Simulation summary

HSE06 on r²SCAN geometries gives an O atom (bonded to 2 In and 2 Zn; 2.97 Å from the defect) at an O vacancy holding two H (charge 0; as two H on metals; the missing O was bonded to 1 In, 1 Ga and 1 Zn; nearest metals Ga at 1.8 Å, Zn at 2.2 Å, In at 2.3 Å, Zn at 2.8 Å and Ga at 3.6 Å) in amorphous InGaZnO4 (a-InGaZnO4) (remark: such values missed their lab check; a learned potential made the glass; includes a lasting rearrangement of the glass) a ¹⁷O quadrupole coupling C_Q (eQV_zz/h) of -1.70 MHz.
r2SCAN meta-GGA predicts that an O atom (bonded to 1 In and 3 Zn; 3.10 Å from the defect) at an O vacancy holding one H (charge +1; as H on metal; the missing O was bonded to 2 Ga and 1 Zn; nearest metals Ga at 1.9 Å, Zn at 1.9 Å, Ga at 2.4 Å, Ga at 3.7 Å and Zn at 3.9 Å) in amorphous phase of In-Ga-Zn-O with 1:3:2 cation stoichiometry (remark: such values missed their lab check; a learned potential made the glass) has a ¹⁷O quadrupole coupling C_Q (eQV_zz/h) of -2.64 MHz and an EFG asymmetry parameter η of 0.66.